LiGeF3 in R-3 by r2SCAN+rVV10 shifted to the HSE06 gap => absorption threshold for vertical transitions at α = 1 μm⁻¹ 5.53 eV, calculated E_onset − E_g 1.03 eV, absorption threshold for vertical transitions at α = 10 μm⁻¹ 5.55 eV, optical absorption coefficient for vertical transitions at a wavelength of 589 nm 0.00 per μm, theoretical maximum power conversion efficiency of a 0.5 μm thick solar cell from direct absorption 0.0 %
VSb2F8 in C2/c by r2SCAN+U shifted to the HSE06 gap => absorption threshold for vertical transitions at α = 1 μm⁻¹ 3.13 eV, calculated E_onset − E_g 0.37 eV, absorption threshold for vertical transitions at α = 10 μm⁻¹ 6.48 eV, optical absorption coefficient for vertical transitions at a wavelength of 589 nm 0.00 per μm, theoretical maximum power conversion efficiency of a 0.5 μm thick solar cell from direct absorption 2.5 %
NaBeCl3 in P-1 by r2SCAN+rVV10 shifted to the HSE06 gap => absorption threshold for vertical transitions at α = 1 μm⁻¹ 7.27 eV, calculated E_onset − E_g 0.17 eV, absorption threshold for vertical transitions at α = 10 μm⁻¹ 7.93 eV, optical absorption coefficient for vertical transitions at a wavelength of 589 nm 0.00 per μm, theoretical maximum power conversion efficiency of a 0.5 μm thick solar cell from direct absorption 0.0 %
NaAcTiO4 in P4/nmm by r2SCAN shifted to the HSE06 gap => absorption threshold for vertical transitions at α = 1 μm⁻¹ 4.38 eV, calculated E_onset − E_g 0.19 eV, absorption threshold for vertical transitions at α = 10 μm⁻¹ 5.29 eV, optical absorption coefficient for vertical transitions at a wavelength of 589 nm 0.00 per μm, theoretical maximum power conversion efficiency of a 0.5 μm thick solar cell from direct absorption 0.0 %
C6H17Ag2N3O5S2 in P21 by r2SCAN+rVV10 shifted to the HSE06 gap => absorption threshold for vertical transitions at α = 1 μm⁻¹ 3.37 eV, calculated E_onset − E_g 0.00 eV, absorption threshold for vertical transitions at α = 10 μm⁻¹ 3.53 eV, optical absorption coefficient for vertical transitions at a wavelength of 589 nm 0.00 per μm, theoretical maximum power conversion efficiency of a 0.5 μm thick solar cell from direct absorption 1.7 %
Ga2Al2As2O9 in Pbam by r2SCAN shifted to the HSE06 gap => absorption threshold for vertical transitions at α = 1 μm⁻¹ 5.24 eV, calculated E_onset − E_g 0.25 eV, absorption threshold for vertical transitions at α = 10 μm⁻¹ 5.76 eV, optical absorption coefficient for vertical transitions at a wavelength of 589 nm 0.00 per μm, theoretical maximum power conversion efficiency of a 0.5 μm thick solar cell from direct absorption 0.0 %
Cs4In2S5 in P-1 by r2SCAN+rVV10 shifted to the HSE06 gap => absorption threshold for vertical transitions at α = 1 μm⁻¹ 3.49 eV, calculated E_onset − E_g 0.21 eV, absorption threshold for vertical transitions at α = 10 μm⁻¹ 4.12 eV, optical absorption coefficient for vertical transitions at a wavelength of 589 nm 0.00 per μm, theoretical maximum power conversion efficiency of a 0.5 μm thick solar cell from direct absorption 1.5 %
LaBiAl2O6 in Imm2 by r2SCAN shifted to the HSE06 gap with spin–orbit coupling => absorption threshold for vertical transitions at α = 1 μm⁻¹ 4.49 eV, calculated E_onset − E_g 0.28 eV, absorption threshold for vertical transitions at α = 10 μm⁻¹ 4.71 eV, optical absorption coefficient for vertical transitions at a wavelength of 589 nm 0.00 per μm, theoretical maximum power conversion efficiency of a 0.5 μm thick solar cell from direct absorption 0.0 %
BaHgMnBr4 in P2_1/m by r2SCAN+U+rVV10 shifted to the HSE06 gap => absorption threshold for vertical transitions at α = 1 μm⁻¹ 3.91 eV, calculated E_onset − E_g 0.10 eV, absorption threshold for vertical transitions at α = 10 μm⁻¹ 4.02 eV, optical absorption coefficient for vertical transitions at a wavelength of 589 nm 0.00 per μm, theoretical maximum power conversion efficiency of a 0.5 μm thick solar cell from direct absorption 0.1 %
YbAg3Cl6 in P-1 by r2SCAN+rVV10 shifted to the HSE06 gap => absorption threshold for vertical transitions at α = 1 μm⁻¹ 2.21 eV, calculated E_onset − E_g 0.02 eV, absorption threshold for vertical transitions at α = 10 μm⁻¹ 2.21 eV, optical absorption coefficient for vertical transitions at a wavelength of 589 nm 0.00 per μm, theoretical maximum power conversion efficiency of a 0.5 μm thick solar cell from direct absorption 17.7 %
C5H2F4N2 in P2_1/c by r2SCAN+rVV10 shifted to the HSE06 gap => absorption threshold for vertical transitions at α = 1 μm⁻¹ 4.93 eV, calculated E_onset − E_g 0.00 eV, absorption threshold for vertical transitions at α = 10 μm⁻¹ 4.94 eV, optical absorption coefficient for vertical transitions at a wavelength of 589 nm 0.00 per μm, theoretical maximum power conversion efficiency of a 0.5 μm thick solar cell from direct absorption 0.0 %
Ba3NdInS6 in R-3c by r2SCAN+rVV10 shifted to the HSE06 gap (remark: 4f levels left out) => absorption threshold for vertical transitions at α = 1 μm⁻¹ 3.51 eV, calculated E_onset − E_g 0.15 eV, absorption threshold for vertical transitions at α = 10 μm⁻¹ 3.69 eV, optical absorption coefficient for vertical transitions at a wavelength of 589 nm 0.00 per μm, theoretical maximum power conversion efficiency of a 0.5 μm thick solar cell from direct absorption 1.2 %
Eu(NH3)2Cl2 in C2/m by r2SCAN+rVV10 shifted to the HSE06 gap => absorption threshold for vertical transitions at α = 1 μm⁻¹ 3.40 eV, calculated E_onset − E_g 0.57 eV, absorption threshold for vertical transitions at α = 10 μm⁻¹ 4.28 eV, optical absorption coefficient for vertical transitions at a wavelength of 589 nm 0.00 per μm, theoretical maximum power conversion efficiency of a 0.5 μm thick solar cell from direct absorption 2.4 %
Al2GeCl8 in C2/m by r2SCAN+rVV10 shifted to the HSE06 gap => absorption threshold for vertical transitions at α = 1 μm⁻¹ 4.99 eV, calculated E_onset − E_g 0.28 eV, absorption threshold for vertical transitions at α = 10 μm⁻¹ 5.01 eV, optical absorption coefficient for vertical transitions at a wavelength of 589 nm 0.00 per μm, theoretical maximum power conversion efficiency of a 0.5 μm thick solar cell from direct absorption 0.0 %
Dy3NiGaS7 in P63 by r2SCAN shifted to the HSE06 gap (remark: 4f levels left out) => absorption threshold for vertical transitions at α = 1 μm⁻¹ 2.97 eV, calculated E_onset − E_g 0.12 eV, absorption threshold for vertical transitions at α = 10 μm⁻¹ 3.08 eV, optical absorption coefficient for vertical transitions at a wavelength of 589 nm 0.00 per μm, theoretical maximum power conversion efficiency of a 0.5 μm thick solar cell from direct absorption 4.7 %
LiH2SI in Pmma by r2SCAN shifted to the HSE06 gap with spin–orbit coupling => absorption threshold for vertical transitions at α = 1 μm⁻¹ 4.84 eV, calculated E_onset − E_g 0.35 eV, absorption threshold for vertical transitions at α = 10 μm⁻¹ 5.09 eV, optical absorption coefficient for vertical transitions at a wavelength of 589 nm 0.00 per μm, theoretical maximum power conversion efficiency of a 0.5 μm thick solar cell from direct absorption 0.0 %
SrCaMg2Cl8 in P2/m by r2SCAN+rVV10 shifted to the HSE06 gap => absorption threshold for vertical transitions at α = 1 μm⁻¹ 6.22 eV, calculated E_onset − E_g 0.12 eV, absorption threshold for vertical transitions at α = 10 μm⁻¹ 7.42 eV, optical absorption coefficient for vertical transitions at a wavelength of 589 nm 0.00 per μm, theoretical maximum power conversion efficiency of a 0.5 μm thick solar cell from direct absorption 0.0 %
BaCuMgF7 in P2_1/c by r2SCAN shifted to the HSE06 gap => absorption threshold for vertical transitions at α = 1 μm⁻¹ 3.67 eV, calculated E_onset − E_g 0.14 eV, absorption threshold for vertical transitions at α = 10 μm⁻¹ 4.08 eV, optical absorption coefficient for vertical transitions at a wavelength of 589 nm 0.00 per μm, theoretical maximum power conversion efficiency of a 0.5 μm thick solar cell from direct absorption 0.6 %
MgFeTi(PO4)3 in R3c by r2SCAN+U shifted to the HSE06 gap => absorption threshold for vertical transitions at α = 1 μm⁻¹ 4.33 eV, calculated E_onset − E_g 0.20 eV, absorption threshold for vertical transitions at α = 10 μm⁻¹ 4.42 eV, optical absorption coefficient for vertical transitions at a wavelength of 589 nm 0.00 per μm, theoretical maximum power conversion efficiency of a 0.5 μm thick solar cell from direct absorption 0.0 %
FrSr2Ta3O10 in P4/mmm by r2SCAN shifted to the HSE06 gap => absorption threshold for vertical transitions at α = 1 μm⁻¹ 4.77 eV, calculated E_onset − E_g 1.31 eV, absorption threshold for vertical transitions at α = 10 μm⁻¹ 5.59 eV, optical absorption coefficient for vertical transitions at a wavelength of 589 nm 0.00 per μm, theoretical maximum power conversion efficiency of a 0.5 μm thick solar cell from direct absorption 0.0 %
ScGaTeO6 in P-31c by r2SCAN shifted to the HSE06 gap => absorption threshold for vertical transitions at α = 1 μm⁻¹ 5.39 eV, calculated E_onset − E_g 0.13 eV, absorption threshold for vertical transitions at α = 10 μm⁻¹ 5.76 eV, optical absorption coefficient for vertical transitions at a wavelength of 589 nm 0.00 per μm, theoretical maximum power conversion efficiency of a 0.5 μm thick solar cell from direct absorption 0.0 %
C11H11CdN3O8 in P-1 by r2SCAN+rVV10 shifted to the HSE06 gap => absorption threshold for vertical transitions at α = 1 μm⁻¹ 3.17 eV, calculated E_onset − E_g 0.05 eV, absorption threshold for vertical transitions at α = 10 μm⁻¹ 4.33 eV, optical absorption coefficient for vertical transitions at a wavelength of 589 nm 0.00 per μm, theoretical maximum power conversion efficiency of a 0.5 μm thick solar cell from direct absorption 1.4 %
Cs2CaCl3F in Immm by r2SCAN+rVV10 shifted to the HSE06 gap => absorption threshold for vertical transitions at α = 1 μm⁻¹ 6.90 eV, calculated E_onset − E_g 0.10 eV, absorption threshold for vertical transitions at α = 10 μm⁻¹ 7.37 eV, optical absorption coefficient for vertical transitions at a wavelength of 589 nm 0.00 per μm, theoretical maximum power conversion efficiency of a 0.5 μm thick solar cell from direct absorption 0.0 %
KNa2TlI4 in P2/m by r2SCAN shifted to the HSE06 gap with spin–orbit coupling => absorption threshold for vertical transitions at α = 1 μm⁻¹ 3.65 eV, calculated E_onset − E_g 0.12 eV, absorption threshold for vertical transitions at α = 10 μm⁻¹ 3.93 eV, optical absorption coefficient for vertical transitions at a wavelength of 589 nm 0.00 per μm, theoretical maximum power conversion efficiency of a 0.5 μm thick solar cell from direct absorption 0.7 %